bond scission of adsorbed MoOI that gives MoI* and O* on molybdenum (111)
functional: harmonic transition-state theory on RPBE//rev-vdW-DF2
base-10 logarithm of the forward reaction rate constant in s⁻¹ at 200 °C: 5.0
base-10 logarithm of the forward reaction rate constant in s⁻¹ at 300 °C: 6.4
base-10 logarithm of the forward reaction rate constant in s⁻¹ at 400 °C: 7.4
log10(k_rev/s⁻¹) at 300 °C, per site at unit coverages: 10.7

dissociation step O₂(a) → 2 O(a) over Rh(111) with an adlayer of 3.0 CH₂CHCH₂ per nm², periodic surface cell of 1.01 square nanometres
functional: harmonic transition-state theory on RPBE//rev-vdW-DF2
base-10 logarithm of the forward reaction rate constant in s⁻¹ at 200 °C: 12.3
base-10 logarithm of the forward reaction rate constant in s⁻¹ at 300 °C: 12.5
base-10 logarithm of the forward reaction rate constant in s⁻¹ at 400 °C: 12.5
log10(k_rev/s⁻¹) at 300 °C, per site at unit coverages: -7.8

reaction Ru(PhEt)(chd)* → Ru(cyclo[CH2CHCHCHCHCH])(PhEt)* + H* on Ru(0001) precovered with 7.5 NH per nm², 1.59 nm² cell, PhEt: ethylbenzene, chd: 1,3-cyclohexadiene
functional: harmonic transition-state theory on r2SCAN+rVV10//rev-vdW-DF2
remark: the same calculation in rev-vdW-DF2 missed its lab check on clean surfaces' barriers; may be too fast, as any rise to the separated fragments isn't counted
base-10 logarithm of the forward reaction rate constant in s⁻¹ at 200 °C: 6.7
base-10 logarithm of the forward reaction rate constant in s⁻¹ at 300 °C: 7.7
base-10 logarithm of the forward reaction rate constant in s⁻¹ at 400 °C: 8.5

CF₂C(O)CC(CF₃)O* dissociation into CF₃C(O)CCO* and CF₂* on Ir(211)
functional: harmonic transition-state theory on optB88-vdW//rev-vdW-DF2
remark: the same calculation in rev-vdW-DF2 missed its lab check on barriers
base-10 logarithm of the forward reaction rate constant in s⁻¹ at 200 °C: 7.0
base-10 logarithm of the forward reaction rate constant in s⁻¹ at 300 °C: 8.2
base-10 logarithm of the forward reaction rate constant in s⁻¹ at 400 °C: 9.0
log10(k_rev/s⁻¹) at 300 °C, per site at unit coverages: 2.4